Computed values

PET-OMat-S (machine-learned potential) gives CsCr5Se8 (space group C2/m) (at 1.5 GPa) a volume of 21.9 Å³/atom.